CaTiGeO5 (C2/c) was studied in r²SCAN, where its enthalpy of formation equals -2.86 eV atom⁻¹.
Mg3As2 (Ia-3) was studied in r²SCAN, where its enthalpy of formation equals -0.80 eV atom⁻¹. Measurements on it find a formation enthalpy of -421 kJ/mol (cubic).
ThTa2O7 (C2/m) was studied in HSE, where its enthalpy of formation equals -3.28 eV atom⁻¹.
HfMoN2 (Pnma) was studied in HSE, where its enthalpy of formation equals -1.16 eV atom⁻¹.
Within rev-vdW-DF2, TaWS4 (P-6m2) is found to have an enthalpy of formation of -0.99 eV atom⁻¹.
zincochromite (ZnCr2O4) was studied in r²SCAN, where its enthalpy of formation equals -2.28 eV atom⁻¹. When ZnCr2O4 (Fd-3m) is measured, the formation enthalpy is -1548.1 kJ/mol, or -2.2921 eV/atom (298 K).
BaCuO2 (P4/mmm) was studied in r²SCAN+U, where its enthalpy of formation equals -1.85 eV atom⁻¹.
Hf2ZrC2 (C2/m) was studied in r²SCAN, where its enthalpy of formation equals -0.92 eV atom⁻¹.